Compound  Symmetry  Case  Method  Density of electronic states g(E) within roughly 0.2 eV on either side of the Fermi level [states/eV per atom]  Spin polarization P close to the Fermi level [%]  Maximum local spin moment [Bohr magnetons]
CoFe(010) surface  P2₁/m  9.9 Å thin film  AM05  0.996  -68.46  2.776